{"formula": "La-Zr-Pd compound La₂ZrPd₉", "sg": "P4/mmm", "case": "Zr_La×, simulation box of 24 atoms", "xc": "DFT-r2SCAN", "density of states N(E) averaged over approximately EF ± 0.4 eV [states/eV per atom]": 0.167}
{"formula": "Ta₂PdS₆ (tantalum palladium sulfide)", "sg": "C2/m", "case": "Ir_Ta, 1-in-6 replacement", "xc": "r2SCAN+D3(BJ)", "remark": "doubtful: the average over energy may be far from the value at the Fermi level itself, and can even change the other way", "density of states N(E) averaged over approximately EF ± 0.4 eV [states/eV per atom]": 0.109}
{"formula": "Sc₂SnAs (scandium tin arsenide)", "sg": "R3̄m", "case": "Ti_Sc, 1-in-14 replacement", "xc": "DFT-HSE06", "density of states N(E) averaged over approximately EF ± 0.4 eV [states/eV per atom]": 0.327}
{"formula": "Sc₅Hf₃N₈ (scandium hafnium nitride)", "sg": "R3̄m", "case": "S_N (next to 3 Hf and 3 Sc), 1-in-16 replacement", "xc": "DFT-PBEsol", "density of states N(E) averaged over approximately EF ± 0.4 eV [states/eV per atom]": 0.225}
{"formula": "Ti-V-Cr-Mo compound Ti₂V₁₀CrMo₃", "sg": "Pmmm", "xc": "DFT (LDA)", "density of states N(E) averaged over approximately EF ± 0.4 eV [states/eV per atom]": 1.437}
{"formula": "Co-V compound CoV", "sg": "Pm3̄m", "case": "Al_Co, 1-in-16 replacement", "xc": "DFT-r2SCAN", "density of states N(E) averaged over approximately EF ± 0.4 eV [states/eV per atom]": 0.694, "spin polarization near the Fermi level [%]": 67.53, "net spin magnetization integrated over the cell [μB]": 31.18, "largest local spin magnetic moment μ_spin [μB]": 1.570}
{"formula": "Ta-Zn-Al compound Ta₂Zn₃Al₃", "sg": "Pmmm", "xc": "HISS", "density of states N(E) averaged over approximately EF ± 0.4 eV [states/eV per atom]": 0.228}
{"formula": "Cr₃Ge (chromium germanide)", "sg": "Pm3̄n", "xc": "TPSS", "density of states N(E) averaged over approximately EF ± 0.4 eV [states/eV per atom]": 0.759}
{"formula": "Nb-Mo-W-Al compound Nb₃MoWAl", "sg": "Cm", "xc": "r2SCAN-L", "density of states N(E) averaged over approximately EF ± 0.4 eV [states/eV per atom]": 0.847}
{"formula": "Ti₃C₂N", "sg": "C2/m", "case": "Hf_Ti (site 2 of 2), 1-in-15 replacement", "xc": "DFT-r2SCAN", "density of states N(E) averaged over approximately EF ± 0.4 eV [states/eV per atom]": 0.252}
{"formula": "Ti-Ni-Ga compound Ti₂Ni₂Ga", "sg": "P4/mbm", "case": "V_Ni×, simulation box of 30 atoms", "xc": "DFT-HSE06", "density of states N(E) averaged over approximately EF ± 0.4 eV [states/eV per atom]": 0.437}
{"formula": "NbCrW2Os12", "sg": "P3m1", "xc": "DFT-r2SCAN", "density of states N(E) averaged over approximately EF ± 0.4 eV [states/eV per atom]": 0.832, "mixing energy relative to NbWOs₆ and CrWOs₆ in the P3̄m1 structure [meV atom⁻¹]": 9.413}
{"formula": "Sr₂Au₃Sn₄Ge (strontium gold tin germanide)", "sg": "C222", "case": "Ag_Au (5-fold site), 1-in-9 replacement", "xc": "DFT-HSE06", "density of states N(E) averaged over approximately EF ± 0.4 eV [states/eV per atom]": 0.297}
{"formula": "Mg-Y-Ti compound Mg₆YTi", "sg": "P4/mmm", "xc": "SOGGA", "density of states N(E) averaged over approximately EF ± 0.4 eV [states/eV per atom]": 0.971, "largest local spin magnetic moment μ_spin [μB]": 0.001}
{"formula": "blue gold (AuIn₂)", "case": "substitutional vanadium on the Au site, 1-in-8 replacement", "xc": "MS1", "density of states N(E) averaged over approximately EF ± 0.4 eV [states/eV per atom]": 0.443, "net spin magnetization integrated over the cell [μB]": 0.004, "largest local spin magnetic moment μ_spin [μB]": 0.004}
{"formula": "Mg-La-Zn compound Mg₂LaZn₃", "sg": "P6/mmm", "case": "Cd_Mg, 1-in-12 replacement", "xc": "optB88-vdW", "density of states N(E) averaged over approximately EF ± 0.4 eV [states/eV per atom]": 0.461}
{"formula": "NaCl-type indium monotelluride", "case": "W_In, 1-in-16 replacement", "xc": "DFT-PBEsol", "density of states N(E) averaged over approximately EF ± 0.4 eV [states/eV per atom]": 0.416}
{"formula": "Ba₃Sc₂NbO₉ (barium scandium niobium oxide)", "sg": "P3̄m1", "case": "V_Ba× (site 2 of 2), simulation box of 30 atoms", "xc": "HSEsol+SOC", "density of states N(E) averaged over approximately EF ± 0.4 eV [states/eV per atom]": 0.506}
{"formula": "HfZr₅N₆ (hafnium zirconium nitride)", "sg": "P6̄m2", "case": "Sc_Zr (site 1 of 3), 1-in-20 replacement", "xc": "SG4", "density of states N(E) averaged over approximately EF ± 0.4 eV [states/eV per atom]": 0.259}
{"formula": "EuAgP", "sg": "P63/mmc", "xc": "DFT-r2SCAN", "density of states N(E) averaged over approximately EF ± 0.4 eV [states/eV per atom]": 1.930, "spin polarization near the Fermi level [%]": 99.16, "largest local spin magnetic moment μ_spin [μB]": 6.912}
{"formula": "Fe-Co-Pt-Ni compound Fe₂CoPtNi₈", "sg": "P2/m", "case": "Mn_Fe, 1-in-4 replacement", "xc": "HISS", "density of states N(E) averaged over approximately EF ± 0.4 eV [states/eV per atom]": 0.244, "spin polarization near the Fermi level [%]": -30.70, "net spin magnetization integrated over the cell [μB]": 32.24, "largest local spin magnetic moment μ_spin [μB]": 4.033}
{"formula": "rhombohedral perovskite LaCuO₃", "case": "Zn_Cu, 1-in-8 replacement", "xc": "r2SCAN+SOC", "density of states N(E) averaged over approximately EF ± 0.4 eV [states/eV per atom]": 0.239}
{"formula": "TaNbW6", "sg": "Pmmm", "xc": "DFT-PBEsol", "density of states N(E) averaged over approximately EF ± 0.4 eV [states/eV per atom]": 0.438}
{"formula": "Mg-Ag-Ga compound MgAg₅Ga₆", "sg": "C2/m", "case": "V_Ga× (site 2 of 2), simulation box of 36 atoms", "xc": "DFT-PBEsol", "density of states N(E) averaged over approximately EF ± 0.4 eV [states/eV per atom]": 0.323}